DFT results

a-InGaZnO₄ (6.9 OH/nm²), surface Ga atom (bonded to 3 O, and to F of the adsorbate; 1.3 Å below the adsorbate-free surface's top heavy atom) beside reacted F2 (split into F (on Ga and Zn) and F (on Ga)), adsorbed at an areal density of 0.86/nm² | r2SCAN ΔSCF on r2SCAN+rVV10 geometries (remark: its lab check passed, but had no case like this; one small patch, and a learned potential made the glass; the surface is metastable, as it has a lower form; other products may be lower) | E_B(Ga 2p3/2) − E_B(substrate Ga 2p3/2): 0.79 eV | initial-state term of ΔE_B(Ga 2p3/2) relative to the substrate line: 0.17 eV | screening component of the substrate-referenced gallium 2p3/2 binding-energy shift: 0.62 eV
bare GaN(10-10), surface Ga atom (bonded to 3 N, and to N of the adsorbate; 0.1 Å below the adsorbate-free surface's top heavy atom) beside reacted SiMe3(NMe2) (split into C4H12NSi (on Ga and N) and CH3 (on Ga)), coverage 1.01 per nm² | r2SCAN ΔSCF on r2SCAN+rVV10 geometries (remark: its lab check passed, but had no case like this; other products may be lower) | E_B(Ga 2p3/2) − E_B(substrate Ga 2p3/2): 0.18 eV | initial-state term of ΔE_B(Ga 2p3/2) relative to the substrate line: 0.08 eV | screening component of the substrate-referenced gallium 2p3/2 binding-energy shift: 0.10 eV